First-principles data

With binary-encounter-Bethe (BEB) theory on G0W0 levels//ωB97X-D3(BJ), we obtain for gaseous HfCp2F (name: bis(cyclopentadienyl)fluorohafnium) (remark: not checked against measurements) a total electron-impact ionization cross section at 50 eV of 28.7 Å², a total electron-impact ionization cross section at 70 eV of 30.1 Å², a total electron-impact ionization cross section at 100 eV of 29.2 Å², a total electron-impact ionization cross section at 200 eV of 23.2 Å², a total electron-impact ionization cross section at 500 eV of 13.6 Å² and a total electron-impact ionization cross section at 1000 eV of 8.27 Å². Calculations on an O atom (neighbours Ga at 1.91 Å (which has 5 O), Ga at 1.98 Å (4 O), Ga at 1.99 Å (6 O), Zn at 2.31 Å (5 O); 2.92 Å from the defect) at an O vacancy holding one H (charge 0; as H on metal; the missing O was bonded to 2 Ga; nearest metals Ga at 1.7 Å, Ga at 2.1 Å, Ga at 2.7 Å, Zn at 2.8 Å and Zn at 3.1 Å) in a-InGaZnO (In:Ga:Zn = 1:4:1) with HSE06 on r2SCAN geometries (remark: a learned potential made the glass; it may ionize in a larger cell; this form is never the stable one in HSE06) yield a net s spin on the atom (in its PAW sphere) of 0.006 electrons and a net p spin on the atom (in its PAW sphere) of 0.050 electrons.